Calculated properties

[r²SCAN] amorphous form of InGaZnO4, Ga atom (bonded to 4 O; 2.76 Å from the defect) at an O vacancy holding two H (charge 0; as two H on metals; the missing O was bonded to 3 In and 1 Zn; nearest metals Zn at 1.9 Å, In at 2.2 Å, In at 2.2 Å, In at 2.3 Å and Zn at 3.0 Å) (remark: such values missed their lab check; a learned potential made the glass): ⁷¹Ga quadrupolar coupling constant C_Q = -18.4 MHz, quadrupolar asymmetry parameter η_Q = 0.69
[HSE06 on r²SCAN geometries] amorphous form of Ga2O3, Ga atom (neighbours O at 1.82, 1.90, 1.99, 2.00 and 2.01 Å; nearest metal Ga at 2.89 Å; 2.43 Å from the defect) at interstitial H (charge +1; as a hydroxyl; nearest metals Ga at 2.4 Å, Ga at 2.5 Å, Ga at 2.6 Å, Ga at 2.6 Å and Ga at 2.7 Å) (remark: such values missed their lab check; a learned potential made the glass): ⁷¹Ga quadrupolar coupling constant C_Q = -13.9 MHz, quadrupolar asymmetry parameter η_Q = 0.42
[r²SCAN] amorphous Ga-Zn oxide (Ga:Zn = 5:1), Ga atom (bonded to 4 O at 1.82 to 1.87 Å), defect-free, quenched sample 2 (remark: such values missed their lab check; a learned potential made the glass): ⁷¹Ga quadrupolar coupling constant C_Q = 20.5 MHz, quadrupolar asymmetry parameter η_Q = 0.87
[LAK on r²SCAN geometries] amorphous multicomponent oxide with In, Ga and Zn cations in a mole ratio of 1:4:1, Ga atom (bonded to 4 O; 3.19 Å from the defect) at interstitial H (charge -1; as a hydroxyl; nearest metals Ga at 2.4 Å, Ga at 2.5 Å, In at 2.6 Å, Ga at 2.7 Å and In at 2.9 Å) (remark: such values missed their lab check; a learned potential made the glass; metals trap two of the electrons, and in HSE06 such forms are almost never as stable as charge +1; includes a lasting rearrangement of the glass): ⁷¹Ga quadrupolar coupling constant C_Q = 10.1 MHz